Calculated properties

formula & symmetry & case & theory & remark & result \\
\hline
2H-WS2 & P63/mmc & N on S's site next to Ta on W's site, 2H polytype, at the measured lattice, charge 0, Cs symmetry, local vibrational mode: the 4th highest of 4, mostly of atoms other than the defect's N, in a phonon gap & DFT-r2SCAN & - & share of the mode's kinetic energy (on a W 1.99 Å from the defect's N, the higher in share of 2 such) 0.28; share of the mode's kinetic energy (on a W 1.99 Å from the defect's N, the lower in share of 2 such) 0.27; share of the mode's kinetic energy (on a Ta 2.03 Å from the defect's N) 0.21 \\
alpha-quartz GeO2 & P3121 & vacancy of O next to interstitial H, charge -1, C2 symmetry, local vibrational mode: the 3rd highest of 4, mostly of atoms other than the defect's H, in a phonon gap & DFT-r2SCAN & the structure may be metastable in r2SCAN & share of the mode's kinetic energy (on an O 0.97 Å from the defect's H) 0.31; share of the mode's kinetic energy (on a nearby O, the higher in share of 2 such) 0.18; share of the mode's kinetic energy (on a nearby O, the lower in share of 2 such) 0.13; share of the mode's kinetic energy (on a nearby Ge) 0.06 \\
diamond (C) & - & substitutional beryllium paired with an interstitial hydrogen atom (Be(C)–H(i)), charge 0, Cs symmetry, local vibrational mode: the 2nd highest of 3 & DFT-r2SCAN & may depend on the cell's size and k-points & share of the mode's kinetic energy (on the defect's H) 0.85; share of the mode's kinetic energy (on a C 1.10 Å from the defect's H) 0.08; share of the mode's kinetic energy (on the defect's Be) 0.06; angle of the motion from a ⟨111⟩ direction (for the defect's H) 16 degrees \\
zinc-blende InP & F-43m & C on P's site next to a vacancy of P, charge +2, Cs symmetry, local vibrational mode: the highest of 3, mainly a stretch of In-C & DFT-r2SCAN & - & share of the mode's kinetic energy (on the defect's C) 0.95; share of the mode's kinetic energy (on an In 2.16 Å from the defect's C) 0.03; angle of the motion from a ⟨100⟩ direction (for the defect's C) 23 degrees \\
zinc-blende GaP & F-43m & Si on Ga's site next to Zn on Ga's site, charge 0, Cs symmetry, local vibrational mode: the 3rd highest of 3 & DFT-r2SCAN & - & share of the mode's kinetic energy (on the defect's Si) 0.54; share of the mode's kinetic energy (on a P 2.29 Å from the defect's Si, the higher in share of 2 such) 0.19; share of the mode's kinetic energy (on a P 2.29 Å from the defect's Si, the lower in share of 2 such) 0.19; angle of the motion from a ⟨110⟩ direction (for the defect's Si) 1 degrees \\
GaN & - & iron replacing gallium paired with an interstitial beryllium atom (Fe(Ga)–Be(i)), charge 0, Cs symmetry, local vibrational mode: the 2nd highest of 4 found about its light atoms & DFT-r2SCAN & may lie within the host's longitudinal optical band & share of the mode's kinetic energy (on the defect's Be) 0.43; share of the mode's kinetic energy (on an N 1.62 Å from the defect's Be) 0.20; share of the mode's kinetic energy (on an N 1.60 Å from the defect's Be) 0.14; angle of the motion from the c axis (for the defect's Be) 61 degrees \\
4H-CSi & - & arsenic replacing silicon paired with an interstitial nitrogen atom (As(Si)–N(i)), 4H polytype, charge 0, C1 symmetry, local vibrational mode: the 2nd highest of 2 & DFT-r2SCAN & may lie within the host's longitudinal optical band & share of the mode's kinetic energy (on a C 1.42 Å from the defect's N) 0.29; share of the mode's kinetic energy (on the defect's N) 0.23; share of the mode's kinetic energy (on a nearby C) 0.19; share of the mode's kinetic energy (on a Si 1.65 Å from the defect's N) 0.12; angle of the motion from the c axis (for the defect's N) 51 degrees \\
alpha-Al2O3 & R-3c & carbon replacing aluminum paired with fluorine replacing oxygen (C(Al)–F(O)), charge +3, C1 symmetry, local vibrational mode: the 2nd highest of 3 & DFT-r2SCAN & - & share of the mode's kinetic energy (on the defect's C) 0.75; share of the mode's kinetic energy (on an O 1.30 Å from the defect's C, the highest in share of 3 such) 0.14; share of the mode's kinetic energy (on an O 1.30 Å from the defect's C, the 2nd highest in share of 3 such) 0.06; share of the mode's kinetic energy (on an O 1.30 Å from the defect's C, the 3rd highest in share of 3 such) 0.03; angle of the motion from the c axis (for the defect's C) 88 degrees \\